First-principles data

- single W adatom on a (1×1) Ag bilayer on W(110): r2SCAN+rVV10 (remark: a lower site may have been missed; the adatom is metastable, as it's lower once it enters or rearranges the surface; the added element's arrangement is assumed) shortest distance to an Ag atom at the most stable adsorption site 2.77 Å, h<sub>ad</sub> at the global-minimum site (zero at the clean surface's outermost atom) 2.03 Å, atoms-in-molecules (AIM) charge at the lowest-energy site 0.27 e, adatom spin moment magnitude (Hirshfeld) at the preferred adsorption site 4.10 Bohr magnetons
- a single Re adatom on Ag(111): r2SCAN+rVV10 shortest distance to an Ag atom at the most stable adsorption site 2.71 Å, h<sub>ad</sub> at the global-minimum site (zero at the clean surface's outermost atom) 2.07 Å, atoms-in-molecules (AIM) charge at the lowest-energy site 0.22 e, adatom spin moment magnitude (Hirshfeld) at the preferred adsorption site 4.44 Bohr magnetons, ΔE(hcp − fcc) 0.016 eV